Task: estimate the r2SCAN+U result for CaCoSi2O6 (C2/c).
Answer: mean Bader charge (Ca) 1.64 e, mean Bader charge (Co) 1.46 e, mean Bader charge (Si) 3.32 e and mean Bader charge (O) -1.62 e

Q: What does r2SCAN+U give for NaUO(PO4) (C2/c)?
A: The field gradient Vzz (Na) is -2.12 ×10²¹ V/m², the field gradient's asymmetry (Na) is 0.45, the quadrupole coupling size (Na) is 5.33 MHz, the highest NQR line (Na) is 2.76 MHz, the field gradient Vzz (P) is -0.48 ×10²¹ V/m² and the field gradient's asymmetry (P) is 0.33.